Relaxed structures from a DFT study of the aqueous equilibrium [Fe(H2O)6]³⁺ + C6H6NO6³⁻ ⇌ [Fe(C6H6NO6)(H2O)2] + 4 H2O; ligand, in any protonation state: nitrilotriacetate

They can include metastable forms and fragments. Learned potentials proposed many of the starting structures.

A dissolved species (6 C, 1 Fe, 12 H, 1 N and 9 O atoms, sextet), relaxed in B3LYP-D4 in a continuum of water:
29
pbc="F F F"
Fe 0.704 -0.141 0.638
N -0.952 0.31 -0.938
C -0.973 -0.859 -1.826
C -0.622 -2.123 -1.052
O 0.044 -1.934 0.04
O -0.93 -3.235 -1.483
C -2.195 0.478 -0.176
C -1.906 1.056 1.203
O -0.696 0.891 1.628
O -2.795 1.601 1.86
C -0.514 1.54 -1.609
C 1.006 1.578 -1.702
O 1.628 0.842 -0.84
O 1.573 2.297 -2.527
H -1.946 -0.971 -2.33
H -0.206 -0.743 -2.606
H -2.923 1.105 -0.714
H -2.661 -0.506 -0.012
H -0.966 1.643 -2.608
H -0.818 2.412 -1.012
O 2.7 -1.143 0.577
O 0.76 -1.3 2.552
O 1.941 1.213 1.881
H 2.68 -2.056 0.907
H 3.043 -1.202 -0.329
H 0.312 -0.823 3.27
H 0.259 -2.125 2.443
H 1.609 1.33 2.786
H 2.843 0.865 1.977

A dissolved species (6 C, 1 Fe, 10 H, 1 N and 8 O atoms, sextet), relaxed in B3LYP-D4 in a continuum of water:
26
pbc="F F F"
Fe 0.577 -0.601 -0.868
N -0.566 0.567 0.666
C -1.104 1.744 -0.063
C -0.988 1.664 -1.583
O -0.215 0.745 -2.067
O -1.587 2.486 -2.279
C 0.441 0.946 1.677
C 1.809 1.159 1.031
O 1.988 0.543 -0.097
O 2.673 1.834 1.588
C -1.622 -0.336 1.166
C -1.979 -1.421 0.153
O -1.076 -1.668 -0.744
O -3.04 -2.038 0.244
H -2.156 1.915 0.205
H -0.545 2.644 0.235
H 0.141 1.84 2.243
H 0.565 0.117 2.389
H -1.251 -0.868 2.055
H -2.525 0.217 1.46
O 1.511 -1.405 -2.546
O 1.434 -2.14 0.31
H 1.63 -0.833 -3.324
H 2.343 -1.894 -2.425
H 1.142 -3.054 0.16
H 2.399 -2.165 0.414

A dissolved species (6 C, 1 Fe, 8 H, 1 N and 7 O atoms, sextet), relaxed in B3LYP-D4 in a continuum of water:
23
pbc="F F F"
Fe 1.178 -0.785 0.038
N -0.657 0.465 -0.046
C -1.703 -0.353 0.597
C -1.409 -1.844 0.462
O -0.156 -2.15 0.238
O -2.288 -2.684 0.605
C -0.316 1.689 0.705
C 0.752 1.417 1.761
O 1.489 0.356 1.548
O 0.925 2.174 2.707
C -0.894 0.702 -1.484
C 0.403 0.629 -2.285
O 1.376 -0.036 -1.715
O 0.492 1.121 -3.402
H -2.703 -0.122 0.2
H -1.716 -0.142 1.677
H 0.119 2.427 0.015
H -1.204 2.145 1.167
H -1.542 -0.094 -1.88
H -1.4 1.663 -1.661
O 2.93 -1.854 0.148
H 3.051 -2.634 -0.421
H 3.273 -2.092 1.027

A dissolved species (6 C, 1 Fe, 12 H, 1 N and 9 O atoms, sextet), relaxed in B3LYP-D4 in a continuum of water:
29
pbc="F F F"
Fe 0.644 -0.151 0.659
N -1.001 0.358 -0.917
C -1.08 -0.82 -1.788
C -0.792 -2.087 -0.996
O -0.121 -1.915 0.097
O -1.154 -3.19 -1.41
C -2.227 0.589 -0.143
C -1.895 1.185 1.218
O -0.686 0.981 1.63
O -2.751 1.782 1.874
C -0.518 1.559 -1.609
C 1.002 1.542 -1.7
O 1.598 0.797 -0.826
O 1.596 2.228 -2.534
H -2.056 -0.891 -2.293
H -0.305 -0.752 -2.568
H -2.937 1.233 -0.685
H -2.727 -0.373 0.047
H -0.965 1.661 -2.61
H -0.79 2.453 -1.028
O 2.592 -1.251 0.533
O 0.629 -1.308 2.568
O 1.97 1.129 1.89
H 2.506 -2.213 0.638
H 2.989 -1.12 -0.344
H 0.567 -2.26 2.384
H 1.422 -1.201 3.118
H 1.639 1.301 2.787
H 2.85 0.735 2.007

A dissolved species (6 C, 1 Fe, 10 H, 1 N and 8 O atoms, sextet), relaxed in B3LYP-D4 in a continuum of water:
26
pbc="F F F"
Fe -1.112 0.092 -0.442
N 1.001 -0.004 0.293
C 1.236 -1.41 0.68
C 0.312 -2.372 -0.063
O 0.58 -3.571 -0.132
O -0.769 -1.846 -0.549
C 1.05 0.951 1.418
C 0.098 2.121 1.181
O -0.894 1.871 0.383
O 0.259 3.196 1.757
C 1.837 0.431 -0.855
C 1.091 0.555 -2.182
O 1.73 0.732 -3.219
O -0.202 0.504 -2.138
H 2.285 -1.704 0.531
H 1 -1.534 1.747
H 2.071 1.317 1.604
H 0.696 0.449 2.331
H 2.687 -0.251 -0.992
H 2.254 1.428 -0.647
O -2.911 0.309 -1.469
O -2.208 -0.384 1.309
H -3.696 -0.158 -1.137
H -2.903 0.197 -2.435
H -2.708 -1.217 1.33
H -2.782 0.299 1.695

A dissolved species (6 C, 1 Fe, 12 H, 1 N and 9 O atoms, sextet), relaxed in B3LYP-D4 in a continuum of water:
29
pbc="F F F"
Fe 0.302 -0.526 -0.688
N -0.57 0.881 0.963
C -1.913 0.374 1.271
C -1.992 -1.128 1.04
O -1.086 -1.615 0.257
O -2.893 -1.799 1.546
C -0.583 2.221 0.361
C -0.818 2.131 -1.141
O -1.219 3.108 -1.777
O -0.529 0.992 -1.68
C 0.371 0.76 2.083
C 1.792 0.609 1.556
O 1.883 0.168 0.343
O 2.765 0.868 2.267
H -2.216 0.624 2.3
H -2.643 0.834 0.589
H 0.399 2.697 0.497
H -1.335 2.871 0.832
H 0.301 1.617 2.771
H 0.143 -0.152 2.655
O 1.856 -0.307 -2.294
O -0.591 -1.692 -2.36
O 1.415 -2.419 -0.331
H 2.162 -1.147 -2.675
H 2.644 0.076 -1.873
H -0.02 -1.982 -3.09
H -1.021 -2.498 -2.029
H 1.047 -3.187 -0.8
H 2.349 -2.38 -0.593

A dissolved species (6 C, 1 Fe, 8 H, 1 N and 7 O atoms, sextet), relaxed in B3LYP-D4 in a continuum of water:
23
pbc="F F F"
Fe -0.13 -0.733 -1.207
N 0.084 0.382 0.705
C -0.518 -0.494 1.728
C -0.457 -1.963 1.318
O -0.312 -2.182 0.035
O -0.585 -2.86 2.14
C -0.66 1.639 0.492
C -1.79 1.452 -0.518
O -1.639 0.447 -1.344
O -2.737 2.225 -0.57
C 1.537 0.576 0.874
C 2.256 0.599 -0.472
O 1.615 0.021 -1.457
O 3.372 1.085 -0.593
H -1.587 -0.251 1.83
H -0.049 -0.352 2.713
H 0.016 2.391 0.057
H -1.052 2.046 1.436
H 1.764 1.488 1.445
H 1.954 -0.279 1.427
O -0.23 -1.762 -2.982
H 0.241 -1.403 -3.755
H -1.095 -2.074 -3.3

A dissolved species (6 C, 1 Fe, 10 H, 1 N and 8 O atoms, sextet), relaxed in B3LYP-D4 in a continuum of water:
26
pbc="F F F"
Fe 0.183 1.156 -0.36
N -0.346 -0.915 0.297
C 0.183 -1.806 -0.755
C 0.242 -1.108 -2.114
O 0.297 -1.762 -3.154
O 0.284 0.188 -2.073
C 0.303 -1.069 1.614
C 0.368 0.266 2.355
O 0.331 1.32 1.598
O 0.494 0.306 3.577
C -1.828 -0.941 0.387
C -2.526 0.319 -0.122
O -3.756 0.334 -0.199
O -1.777 1.33 -0.424
H 1.22 -2.076 -0.51
H -0.398 -2.736 -0.833
H 1.346 -1.387 1.467
H -0.199 -1.826 2.235
H -2.133 -1.062 1.437
H -2.229 -1.803 -0.164
O 2.296 0.844 -0.294
O 0.402 3.136 -0.984
H 2.782 0.889 -1.134
H 2.804 1.365 0.35
H 0.819 3.755 -0.359
H 0.838 3.285 -1.841

A dissolved species with 12 outer waters (6 C, 1 Fe, 34 H, 1 N and 20 O atoms, sextet), relaxed in B3LYP-D4 in a continuum of water:
62
pbc="F F F"
Fe 0.857 0.782 0.26
N -0.172 1.582 2.116
C -0.551 2.98 1.792
C -0.43 3.335 0.313
O 0.256 2.541 -0.426
O -0.944 4.379 -0.114
C 0.858 1.502 3.172
C 2.26 1.658 2.595
O 2.376 1.481 1.324
O 3.222 1.884 3.341
C -1.337 0.707 2.345
C -1.825 0.042 1.065
O -1.009 0.044 0.073
O -2.938 -0.508 1.037
H -1.574 3.195 2.132
H 0.118 3.673 2.322
H 0.692 2.241 3.971
H 0.83 0.503 3.63
H -1.05 -0.117 3.014
H -2.168 1.246 2.823
O 1.694 0.509 -1.531
O 1.385 -1.1 0.898
H 1.482 1.068 -2.331
H 2.23 -0.311 -1.75
H 1.069 -1.817 0.268
H 2.371 -1.223 0.977
O -3.137 -2.648 -0.726
H -3.139 -1.891 -0.095
H -2.575 -2.32 -1.463
O 3.089 -1.716 -1.785
H 2.368 -2.341 -1.568
H 3.576 -1.618 -0.938
O -0.755 0.092 -4.528
H -0.128 0.803 -4.256
H -0.293 -0.397 -5.226
O 0.965 2.044 -3.582
H 1.665 2.321 -4.192
H 0.496 2.879 -3.312
O -1.197 -1.407 -2.273
H -1.041 -0.893 -3.103
H -1.188 -0.755 -1.54
O -0.314 4.353 -2.873
H -0.572 4.389 -1.921
H -1.135 4.51 -3.365
O 4.053 -1.414 0.864
H 4.558 -0.68 1.305
H 4.395 -2.234 1.251
O -1.311 -4.479 0.262
H -2.027 -3.857 -0.022
H -1.301 -4.425 1.229
O 5.39 0.584 2.151
H 4.69 1.138 2.569
H 5.843 1.179 1.533
O -4.702 -0.43 3.185
H -4.422 -1.132 3.791
H -4.049 -0.463 2.45
O 0.646 -2.912 -0.901
H 0.049 -3.564 -0.461
H 0.044 -2.405 -1.499
O -5.694 -3.28 -1.559
H -4.777 -3.069 -1.26
H -5.77 -4.24 -1.458

A dissolved species with 12 outer waters (6 C, 1 Fe, 36 H, 1 N and 21 O atoms, sextet), relaxed in B3LYP-D4 in a continuum of water:
65
pbc="F F F"
Fe -0.294 -0.271 0.043
N -1.814 1.041 -1.276
C -2.212 0.193 -2.404
C -2.101 -1.28 -2.044
O -1.384 -1.557 -1.018
O -2.644 -2.149 -2.743
C -2.914 1.362 -0.361
C -2.38 1.53 1.053
O -1.25 0.973 1.29
O -3.023 2.148 1.916
C -1.031 2.214 -1.679
C 0.436 1.846 -1.84
O 0.841 0.827 -1.174
O 1.18 2.534 -2.556
H -3.229 0.425 -2.758
H -1.526 0.355 -3.248
H -3.466 2.262 -0.676
H -3.624 0.523 -0.335
H -1.418 2.671 -2.603
H -1.074 2.978 -0.888
O 1.237 -1.795 -0.497
O -0.935 -1.718 1.586
O 1.232 0.212 1.529
H 0.91 -2.691 -0.236
H 2.103 -1.658 -0.049
H -0.628 -2.631 1.371
H -0.631 -1.473 2.488
H 0.903 0.039 2.447
H 2.096 -0.259 1.426
O 3.56 1.224 -2.662
H 4.137 1.577 -3.356
H 2.734 1.774 -2.686
O 0.287 -1.012 -4.835
H -0.449 -1.519 -4.462
H 1.022 -1.121 -4.183
O 2.377 -1.321 -3.061
H 1.947 -1.512 -2.201
H 2.817 -0.452 -2.933
O 1.976 2.849 1.126
H 1.664 3.275 1.954
H 1.636 1.932 1.213
O 4.284 1.534 0.001
H 3.586 2.098 0.399
H 4.069 1.493 -0.96
O -1.772 -4.608 -1.691
H -2.123 -3.764 -2.066
H -2.557 -5.123 -1.451
O -3.744 -1.645 1.45
H -4.049 -1.931 2.323
H -2.765 -1.667 1.512
O -0.074 -4.009 0.367
H -0.709 -4.278 -0.348
H 0.322 -4.825 0.707
O -1.331 2.051 4.122
H -1.999 2.108 3.393
H -1.804 2.284 4.935
O -0.047 -0.368 3.84
H -0.542 0.466 4.041
H 0.397 -0.628 4.66
O 3.532 -0.936 0.755
H 4.168 -1.354 1.355
H 3.916 -0.056 0.485
O 0.777 3.802 3.491
H 0.047 3.186 3.733
H 1.35 3.828 4.272
